First-principles data

* polar orthorhombic HfO2 (space group Pca2_1) with 3.12% of the cations replaced by Ca and 3.12% by Mo, unstressed, disorder represented by a single Hf30CaMoO64 quasirandom cell: r²SCAN+rVV10 Born effective charge Z* of Ca (average) 2.59 e, Born effective charge Z* of Hf (average) 5.22 e, Born effective charge Z* of Mo (average) 6.33 e, Born effective charge Z* of O (average) -2.59 e